First-principles data

| crystal | space group | case | theory | remark | result |
|---|---|---|---|---|---|
| nickel monosilicide | Pnma, orthorhombic | sulfur trapped by the silicon vacancy | r2SCAN | not checked against measurements | log10 of the vacancy concentration per host atom required to trap 50% of the S at 100 °C -56.5; log10 of the vacancy concentration per host atom required to trap 50% of the S at 400 °C -31.5; log10 of the vacancy concentration per host atom required to trap 50% of the S at 800 °C -19.9 |
| monoclinic hafnium oxide | - | complex of a carbon-for-oxygen substitution and an oxygen-site vacancy, charge +1, spin 1/2, on the O site with 4 Hf at a mean 2.20 Å and the O site with 3 Hf at a mean 2.08 Å, about C1 symmetry | PBEsol on HSE06 geometries | this charge is never the stable one | sum of C atomic spin populations 0.62 electrons; sum of Hf atomic spin populations 0.12 electrons; sum of O atomic spin populations 0.26 electrons |